Calculated properties

formula & space group & method & result \\
\hline
cubic NaWO$_{3}$ & - & r2SCAN meta-GGA & density 7.27 g/cm³; formation energy with respect to competing phases 4 meV atom⁻¹; cohesive energy (E$_{coh}$) 5.80 eV atom⁻¹; density of states at the Fermi level 0.19 per eV per atom \\
Li2Sr2Ca2Ge2Te4Se3 & P1 & r2SCAN+rVV10 & density 4.68 g/cm³; cohesive energy (E$_{coh}$) 3.93 eV atom⁻¹ \\
Ba3Bi2O6 & I4/mmm & r2SCAN meta-GGA & density 7.23 g/cm³; formation energy with respect to competing phases 42 meV atom⁻¹; cohesive energy (E$_{coh}$) 4.70 eV atom⁻¹ \\
HfFe & Pm-3m & r2SCAN meta-GGA & density 12.73 g/cm³; formation energy with respect to competing phases 56 meV atom⁻¹; cohesive energy (E$_{coh}$) 5.69 eV atom⁻¹; density of states at the Fermi level 0.35 per eV per atom \\